TASK run on extra hydrogen atom in an interstitial position near the boundary between HfO2 (amorphous) and WSe2 (monolayer), 0.4 Å into the monolayer WSe2 from interface 2, bonded to 1 O at charge +1, bonded to 1 Hf at charge -1 (remark: one site in one model; shallow levels aren't counted; its depth differs with its charge) finished: stable charge across the gap of monolayer WSe2 = 1 e